DFT results

(31$\bar{4}$0)-plane 180° domain wall of wz-SiC, an IDB* with a kink every 3½ cells, whose step moves those kinks, at -2% biaxial strain across the polar axis | r2SCAN+rVV10 | d$_{mean}$(Si) inside a domain 1.862 Å | d$_{mean}$(Si) at the domain wall 1.851 Å | average Si bond length in the activated state for wall propagation 1.848 Å